Simulation summary

Compound & Method & Remark & Log10 of the forward rate constant in s⁻¹ (200 °C) & Log10 of the forward rate constant in s⁻¹ (300 °C) & Log10 of the forward rate constant in s⁻¹ (400 °C) & Log10 of the backward rate constant in s⁻¹ (300 °C, per site at unit coverages) \\
\hline
surface reaction CH₃CH₂CH₂C_ads → CH₃CH₂CHC_ads + H_ads on single-crystal Ru(101̄1) & harmonic transition-state theory on r2SCAN+rVV10//rev-vdW-DF2 & the same calculation in rev-vdW-DF2 missed its lab check on barriers & 8.6 & 9.4 & 10.0 & 7.3 \\
surface reaction MoO₂Cl_ads → MoOCl_ads + O_ads on single-crystal Mo(111) & harmonic transition-state theory on RPBE//rev-vdW-DF2 & - & 6.8 & 8.0 & 8.8 & 11.1 \\